Calculated properties

Task: estimate the r2SCAN-L result for tetragonal As2 Ge1 In2 P2 Zn1 (space group P-421m) (2/2 superlattice).
Answer: computed band gap 0.56 eV

Task: estimate the HSE result for hexagonal Cd1 Sn1 Te2 (space group P63mc).
Answer: computed band gap 0.51 eV

Task: estimate the HSE result for tetragonal Ag2 As2 Ba1 (space group I4/mmm).
Answer: computed band gap 0.00 eV

Task: estimate the revTPSS result for Hf2Zr2C3S (space group Cmmm) (1 + 1 superlattice).
Answer: computed band gap 0.00 eV

Task: estimate the DD-RSH-CAM result for monoclinic Ag1 Au1 Ge1 O2 (space group C2/c).
Answer: computed band gap 2.10 eV

Q: What does GGA-PBEsol give for Mn4Al2InGa (space group P4/mmm) (2 + 2 superlattice)?
A: The computed band gap is 0.00 eV.

Q: What does HISS give for rhombohedral Mo3 Nb2 Ta4 W3 (space group R-3m) (1/1 superlattice)?
A: The computed band gap is 0.00 eV.

Q: What does HSE give for trigonal Al2 Au1 K1 O4 (space group P-3m1) (2/2 superlattice)?
A: The computed band gap is 1.56 eV.

Q: What does PBEsol+DMFT give for ZnRuPt3 (space group P2/m) (1 + 1 superlattice)?
A: The computed band gap is 0.00 eV.

Q: What does GGA-PBEsol give for NbMoW6 (space group Pmmm) (1 + 1 superlattice)?
A: The computed band gap is 0.00 eV.

Task: estimate the GGA-PBEsol result for tetragonal Au2 Ba1 P2 Sr1 (space group I-4m2) (1/1 superlattice).
Answer: computed band gap 0.00 eV

Task: estimate the DSH result for cubic perovskite YAlO3 (space group Pm-3m).
Answer: computed band gap 5.40 eV

Measurements on Ti3Al (P63/mmc) find a band gap of 0 eV (metallic, no gap).
Task: estimate the HSE result for alpha2-Ti3Al.
Answer: computed band gap 0.00 eV

Task: estimate the r²SCAN result for monoclinic Ag1 Au1 Ca4 N2 (space group C2/m) (2/2 superlattice).
Answer: computed band gap 0.00 eV

Task: estimate the LAK result for hexagonal Pd1 Ru1 (space group P-6m2) (1/1 superlattice).
Answer: computed band gap 0.00 eV

Task: estimate the HSE result for Zr6Ga2CN (space group C2/m) (1 + 1 superlattice).
Answer: computed band gap 0.00 eV

Q: What does PBEsol+DMFT give for cubic Ge1 Nb6 Sb1 (space group Pm-3) (1/1 superlattice)?
A: The computed band gap is 0.00 eV.

Task: estimate the GGA-PBEsol result for tetragonal Cu1 Ge1 P1 Zr1 (space group P4/nmm).
Answer: computed band gap 0.00 eV

Task: estimate the r²SCAN result for HfZrAl (space group Amm2) (1 + 1 superlattice).
Answer: computed band gap 0.00 eV

Q: What does HSE give for Li2MnBr2Cl2 (space group Pmm2) (2 + 2 superlattice)?
A: The computed band gap is 4.38 eV.

Q: What does GGA-PBEsol give for RbBaP (space group F-43m)?
A: The computed band gap is 0.94 eV.

Task: estimate the GGA-PBEsol result for orthorhombic Ge1 Ni2 Sr1 (space group Pmmn).
Answer: computed band gap 0.00 eV

Q: What does PBEsol+D3(BJ) give for In3GaTeSeS2 (space group Pm) (1 + 1 superlattice)?
A: The computed band gap is 0.77 eV.

Task: estimate the HSE result for L10 VIr (space group P4/mmm).
Answer: computed band gap 0.00 eV

Task: estimate the GW (G₀W₀@PBE) result for rhombohedral C1 S1 Y2 (space group R3m).
Answer: computed band gap 0.71 eV

Task: estimate the HSE12 result for NbIr3 (space group P63/mmc).
Answer: computed band gap 0.00 eV

Q: What does SCAN give for Zr2SiGe (space group Pmc21) (1 + 1 superlattice)?
A: The computed band gap is 0.00 eV.

Task: estimate the HSE result for BaSrHgSn (space group P4/mmm) (2 + 2 superlattice).
Answer: computed band gap 0.00 eV

Q: What does HSE give for tetragonal C2 Cu1 K1 (space group P4/mmm)?
A: The computed band gap is 3.04 eV.

In experiments on Ag1 In2 (C16, I4/mcm), the band gap is 0 eV (a metal, no gap).
Task: estimate the SOGGA result for hexagonal Ag1 In2 (space group P63/mmc).
Answer: computed band gap 0.00 eV

Task: estimate the WC result for orthorhombic Mo1 Ni1 (space group Pmma).
Answer: computed band gap 0.00 eV

Q: What does HSE give for orthorhombic Ag1 Hf2 Hg1 Ni8 (space group Pmn21) (2/2 superlattice)?
A: The computed band gap is 0.00 eV.